DFT results

dissociation of BeCl2 into BeCl and Cl in the gas phase by r2SCAN-D4//ωB97X-D3(BJ) (remark: not checked against measurements) => bond cleavage energy at 0 K 5.44 eV
non-polar Pbcn phase of HfO2 with 6.25% of the cations replaced by Al and 1.56% of the O sites vacant for charge compensation, lattice-matched to the polar phase's (111) plane under +3% biaxial strain, own minimum-energy orientation, cation disorder from a single Hf30Al2O63 SQS by HSE06 on r2SCAN+rVV10 geometries (remark: not checked against measurements) => energy difference ΔE w.r.t. the monoclinic (m) film 1.7 meV per formula unit
Sc-doped wurtzite AlN with Sc on 27.1% of cation sites, fully relaxed Al35Sc13N48 supercell, one special quasi-random structure by DFT (PBEsol) (remark: the same calculation in r2SCAN+rVV10 missed its lab check) => high-frequency relative permittivity ε∞ perpendicular to c 5.25, electronic dielectric constant along [0001] 5.53
non-crystalline In–Ga–Zn oxide with [In]:[Ga]:[Zn] = 1:1:2, O atom (bonded to 1 In, 1 Ga and 2 Zn; 3.81 Å from the defect) at an O vacancy (charge +2; the missing O was bonded to 2 In and 2 Zn; nearest metals In at 2.0 Å, Zn at 2.4 Å, In at 2.5 Å, Zn at 3.2 Å and Zn at 3.3 Å) by r2SCAN meta-GGA (remark: such values missed their lab check; a learned potential made the glass; includes a lasting rearrangement of the glass) => ¹⁷O quadrupole coupling constant (C_Q) 2.66 MHz, asymmetry parameter η of the electric field gradient tensor 0.35